Computed values

Q: What does HSE06 give for a substitutional Ge impurity at the Al site (GeAl) (site 4 of 6) in IrPtNi₄Al₆ (P1, no. 1) (site fraction 1/18)?
A: The density of electronic states g(E) within roughly 0.4 eV on either side of the Fermi level is 0.244 states/eV per atom.

Q: What does HSE06 give for the (001) surface of Rh2B (Pnnm) (4.7 Å film)?
A: The calculated bandgap is 0.0 eV.